First-principles data

With PBEsol on rescaled r2SCAN geometries, we obtain for cleavage through a sheet of Mg on Ir sites in the (111) plane of cubic iridium (Fm-3m) (3.91 Mg atoms/nm² (1 per 4 primitive surface cells), charge-neutral supercell, cleaved between atomic layers 2.22 Å apart) (remark: not checked against measurements) a change in the rigid work of separation per Mg atom (from the pure crystal's) of -0.11 eV, a peak traction (in rigid separation, estimated at r2SCAN's peak opening) of 41.8 GPa and a relative change in the peak traction (from the pure crystal's, estimated at r2SCAN's peak opening) of -6.5 %.